## reaction Ru(acac)2(CO)2(g) + 3/2 CH3OH(g) → Ru(s) + Hacac(g) + 3 CH3CHO(g) + 5/2 CO(g), Hacac: acetylacetone (enol), acac: acetylacetonate
RPBE//rev-vdW-DF2 results
remark: this method missed its lab check, putting depositions too far uphill
electronic reaction energy: 2.63 eV
reaction free energy with each gas at 1 bar (200 °C): -0.95 eV
reaction free energy with each gas at 1 bar (300 °C): -1.61 eV
reaction free energy with each gas at 1 bar (400 °C): -2.26 eV

## reaction IrCp(CO)2(g) + 25/2 O3(g) → Ir(s) + 5 CO2(g) + 2 CO(g) + 25/2 O2(g) + 5/2 H2O(g)
r2SCAN+rVV10//rev-vdW-DF2 results
remark: this method missed its lab check, putting depositions too far uphill
electronic reaction energy: -47.47 eV
reaction free energy with each gas at 1 bar (200 °C): -53.13 eV
reaction free energy with each gas at 1 bar (300 °C): -54.34 eV
reaction free energy with each gas at 1 bar (400 °C): -55.52 eV

## reaction Cu(hfac)2(g) + 2 [AlI3]2(g) + 4 H2(g) → CuAl2(s) + 2 Al(hfac)I2(g) + 8 HI(g), hfac: hexafluoroacetylacetonate
r2SCAN+rVV10//rev-vdW-DF2 results
remark: this method missed its lab check, putting depositions too far uphill
electronic reaction energy: 4.59 eV
reaction free energy with each gas at 1 bar (200 °C): 2.17 eV
reaction free energy with each gas at 1 bar (300 °C): 1.73 eV
reaction free energy with each gas at 1 bar (400 °C): 1.29 eV

## the reaction Mo(CH2CHCH2)Cp(CO)2(g) + 8 NH3(g) → Mo(s) + 8 HCN(g) + 2 CO(g) + 13 H2(g)
r2SCAN+rVV10//rev-vdW-DF2 results
remark: this method missed its lab check, putting depositions too far uphill
electronic reaction energy: 20.72 eV
reaction free energy with each gas at 1 bar (200 °C): 8.56 eV
reaction free energy with each gas at 1 bar (300 °C): 6.67 eV
reaction free energy with each gas at 1 bar (400 °C): 4.75 eV

## the reaction WBr5(g) + 2 SiH3N(CH3)2(g) → WSi2(s) + 2 HN(CH3)2(g) + 5/2 Br2(g) + 2 H2(g)
optB88-vdW//rev-vdW-DF2 results
remark: this method missed its lab check, putting depositions too far uphill
electronic reaction energy: 3.03 eV
reaction free energy with each gas at 1 bar (200 °C): 1.21 eV
reaction free energy with each gas at 1 bar (300 °C): 0.84 eV
reaction free energy with each gas at 1 bar (400 °C): 0.47 eV

## net deposition reaction Ta(CH3)3Cl2 (g) + 9⁄4 SiH3CH3 (g) -> TaSi2 (s) + 1⁄4 SiCl2 (g) + 21⁄4 CH4 (g) + 3⁄2 HCl (g)
optB88-vdW//rev-vdW-DF2 results
remark: this method missed its lab check, putting depositions too far uphill
electronic reaction energy: -2.60 eV
reaction free energy with each gas at 1 bar (200 °C): -4.08 eV
reaction free energy with each gas at 1 bar (300 °C): -4.44 eV
reaction free energy with each gas at 1 bar (400 °C): -4.79 eV

## the reaction Al(CH3CH(CH2)CH3)3(g) + IrH(PF3)4(g) → IrAl(s) + 3 CH3C(CH2)CH3(g) + 4 PF3(g) + 2 H2(g)
RPBE//rev-vdW-DF2 results
remark: this method missed its lab check, putting depositions too far uphill
electronic reaction energy: 1.26 eV
reaction free energy with each gas at 1 bar (200 °C): -4.46 eV
reaction free energy with each gas at 1 bar (300 °C): -5.51 eV
reaction free energy with each gas at 1 bar (400 °C): -6.54 eV

## reaction Ir(C2H4)2Cp(g) → Ir(s) + 23/4 C(s) + 13/4 CH4(g)
rev-vdW-DF2 results
remark: this method missed its lab check, putting depositions too far uphill
electronic reaction energy: -5.13 eV
reaction free energy with each gas at 1 bar (200 °C): -6.44 eV
reaction free energy with each gas at 1 bar (300 °C): -6.68 eV
reaction free energy with each gas at 1 bar (400 °C): -6.92 eV

## reaction Co(CO)3(NO)(g) + 2/3 Si3H8(g) → CoSi2(s) + 3 CO(g) + 1/6 H2(g) + NH3(g) + H2O(g)
optB88-vdW//rev-vdW-DF2 results
remark: this method missed its lab check, putting depositions too far uphill
electronic reaction energy: -1.94 eV
reaction free energy with each gas at 1 bar (200 °C): -3.76 eV
reaction free energy with each gas at 1 bar (300 °C): -4.18 eV
reaction free energy with each gas at 1 bar (400 °C): -4.59 eV

## reaction 5 PtSi(s) + Pt(PF3)4(g) → 2 Pt2Si(s) + 2 PtP2(s) + 3 SiF4(g)
rev-vdW-DF2 results
remark: this method missed its lab check, putting depositions too far uphill
electronic reaction energy: -10.28 eV
reaction free energy with each gas at 1 bar (200 °C): -11.28 eV
reaction free energy with each gas at 1 bar (300 °C): -11.47 eV
reaction free energy with each gas at 1 bar (400 °C): -11.65 eV

## reaction Rh(C2H4)2(acac)(g) + 23/4 O2(g) → Rh(s) + 2 C2H4(g) + 5 CO2(g) + 7/2 H2O(g), acac: acetylacetonate
optB88-vdW//rev-vdW-DF2 results
remark: this method missed its lab check, putting depositions too far uphill
electronic reaction energy: -23.28 eV
reaction free energy with each gas at 1 bar (200 °C): -25.79 eV
reaction free energy with each gas at 1 bar (300 °C): -26.31 eV
reaction free energy with each gas at 1 bar (400 °C): -26.82 eV

## reaction Ru(EtCp)2(g) + Al(CH3)3(g) → RuAl(s) + 2.12 cyclo[C(CHCH3)CHCHCHCH](g) + 7/10 H2(g) + 2.16 CH4(g)
r2SCAN+rVV10//rev-vdW-DF2 results
remark: this method missed its lab check, putting depositions too far uphill
electronic reaction energy: 0.38 eV
reaction free energy with each gas at 1 bar (200 °C): -1.72 eV
reaction free energy with each gas at 1 bar (300 °C): -2.11 eV
reaction free energy with each gas at 1 bar (400 °C): -2.49 eV

## the reaction 2 Ni(acac)2(g) + SiCl4(g) + 16 H2(g) → Ni2Si(s) + 10 C2H4(g) + 4 HCl(g) + 8 H2O(g), acac: acetylacetonate
rev-vdW-DF2 results
remark: this method missed its lab check, putting depositions too far uphill
electronic reaction energy: 2.58 eV
reaction free energy with each gas at 1 bar (200 °C): -0.06 eV
reaction free energy with each gas at 1 bar (300 °C): -0.95 eV
reaction free energy with each gas at 1 bar (400 °C): -1.78 eV

## reaction Mo(C6H6)2(g) + Si2Cl6(g) + 3 H2(g) → MoSi2(s) + 2 C6H6(g) + 6 HCl(g)
RPBE//rev-vdW-DF2 results
remark: this method missed its lab check, putting depositions too far uphill
electronic reaction energy: 0.76 eV
reaction free energy with each gas at 1 bar (200 °C): -1.42 eV
reaction free energy with each gas at 1 bar (300 °C): -1.87 eV
reaction free energy with each gas at 1 bar (400 °C): -2.31 eV

## reaction TiCpCl3(g) + 3/2 [AlCl3]2(g) + 9/2 H2(g) → TiAl(s) + AlCp(g) + AlCl3(g) + 9 HCl(g)
rev-vdW-DF2 results
remark: this method missed its lab check, putting depositions too far uphill
electronic reaction energy: 12.65 eV
reaction free energy with each gas at 1 bar (200 °C): 9.64 eV
reaction free energy with each gas at 1 bar (300 °C): 9.04 eV
reaction free energy with each gas at 1 bar (400 °C): 8.45 eV

## reaction 11 Al(C2H5)3(g) + [RuCl4]2(g) → Ru2Al3(s) + 8 Al(C2H5)2Cl(g) + 17/2 C2H4(g) + 17/2 C2H6(g)
optB88-vdW//rev-vdW-DF2 results
remark: this method missed its lab check, putting depositions too far uphill
electronic reaction energy: -14.05 eV
reaction free energy with each gas at 1 bar (200 °C): -22.32 eV
reaction free energy with each gas at 1 bar (300 °C): -23.97 eV
reaction free energy with each gas at 1 bar (400 °C): -25.55 eV

## reaction Ti(N(CH3)2)4(g) + 2 SiH3CH3(g) → TiSi2(s) + 4 CH3NCH2(g) + 4 H2(g) + 2 CH4(g)
rev-vdW-DF2 results
remark: this method missed its lab check, putting depositions too far uphill
electronic reaction energy: 4.05 eV
reaction free energy with each gas at 1 bar (200 °C): -0.84 eV
reaction free energy with each gas at 1 bar (300 °C): -1.73 eV
reaction free energy with each gas at 1 bar (400 °C): -2.62 eV

## the reaction Ru(C6H6)(chd)(g) + 3 [Al(N(CH3)2)3]2(g) → RuAl6(s) + chd(g) + C6H6(g) + 17/2 HN(CH3)2(g) + 19/2 CH3NCH2(g) + 1/2 H2(g), chd: 1,3-cyclohexadiene
rev-vdW-DF2 results
remark: this method missed its lab check, putting depositions too far uphill
electronic reaction energy: 18.37 eV
reaction free energy with each gas at 1 bar (200 °C): 3.78 eV
reaction free energy with each gas at 1 bar (300 °C): 1.00 eV
reaction free energy with each gas at 1 bar (400 °C): -1.76 eV

## the reaction Rh(cod)Cp(g) → Rh(s) + 35/4 C(s) + 17/4 CH4(g), cod: 1,5-cyclooctadiene
r2SCAN+rVV10//rev-vdW-DF2 results
remark: this method missed its lab check, putting depositions too far uphill
electronic reaction energy: -5.47 eV
reaction free energy with each gas at 1 bar (200 °C): -7.75 eV
reaction free energy with each gas at 1 bar (300 °C): -8.17 eV
reaction free energy with each gas at 1 bar (400 °C): -8.58 eV

## the reaction Co(acac)3(g) + 15/2 H2(g) → Co(s) + 6 CO(g) + 9 CH4(g), acac: acetylacetonate
optB88-vdW//rev-vdW-DF2 results
remark: this method missed its lab check, putting depositions too far uphill
electronic reaction energy: 0.48 eV
reaction free energy with each gas at 1 bar (200 °C): -4.69 eV
reaction free energy with each gas at 1 bar (300 °C): -5.84 eV
reaction free energy with each gas at 1 bar (400 °C): -6.94 eV

## the reaction Pt(CH3)2(CO)2(g) + SiH3N(CH3)2(g) → PtSi(s) + CH3NCH2(g) + 2 CO(g) + 2 H2(g) + 2 CH3(g)
optB88-vdW//rev-vdW-DF2 results
remark: this method missed its lab check, putting depositions too far uphill
electronic reaction energy: 4.13 eV
reaction free energy with each gas at 1 bar (200 °C): 0.45 eV
reaction free energy with each gas at 1 bar (300 °C): -0.20 eV
reaction free energy with each gas at 1 bar (400 °C): -0.85 eV

## reaction TiBr4(g) + 1/2 H2(g) + NH3(g) → TiN(s) + 4 HBr(g)
RPBE//rev-vdW-DF2 results
remark: this method missed its lab check, putting depositions too far uphill
electronic reaction energy: 2.53 eV
reaction free energy with each gas at 1 bar (200 °C): 1.36 eV
reaction free energy with each gas at 1 bar (300 °C): 1.18 eV
reaction free energy with each gas at 1 bar (400 °C): 1.01 eV

## reaction Ni(iPr-dad)2(g) + 2/3 Si3H8(g) → NiSi2(s) + iPr-dad(g) + CH3CHCH2(g) + CH2CCH2(g) + 2 HCN(g) + 14/3 H2(g), iPr-dad: 1,4-diisopropyl-1,4-diazabutadiene
optB88-vdW//rev-vdW-DF2 results
remark: this method missed its lab check, putting depositions too far uphill
electronic reaction energy: 5.17 eV
reaction free energy with each gas at 1 bar (200 °C): -1.35 eV
reaction free energy with each gas at 1 bar (300 °C): -2.51 eV
reaction free energy with each gas at 1 bar (400 °C): -3.68 eV